Calculations on an N atom (bonded to 1 H at 1.02 Å and 2 Si at 1.75 to 1.89 Å; 3.5 Å from the defect's centre; 1.9 Å into the amorphous Si3N4 from the interface at the N face (000-1) of GaN) at an N vacancy (charge -1; 5.3 Å into the amorphous Si3N4 from the interface at the N face (000-1) of GaN) in a stack of polar-oriented GaN with Si$_{3}$N$_{4}$ overlayers with hybrid DFT (HSE06) (remark: one small model of the interface) yield a ground-state intrinsic atomic orbital charge q$_{IAO}$ of N of -0.99 e.
With hybrid DFT (HSE06), we obtain for an added N atom (bonded to 1 Si at 1.71 Å and 1 In at 2.10 Å with an angle of 122°; 1.8 Å into the amorphous SiO2 from the interface) at an O vacancy with added N (charge 0; spin moment 1 μB; 1.8 Å into the amorphous SiO2 from the interface) in a stack of a-SiO$_{2}$ on a-InGaZnO$_{4}$ (model 2) (remark: one small model of the interface) a ground-state intrinsic atomic orbital charge q$_{IAO}$ of N of -0.78 e.